DFT results

## m-HfO₂, W_Hf-Si_Hf
DFT-HSE06 results
M_tot (q = +3): 1 μB
M_tot (q = +2): 0 μB
M_tot (q = +1): 1 μB
M_tot (q = 0): 2 μB
M_tot (q = -1): 1 μB
M_tot (q = -2): 2 μB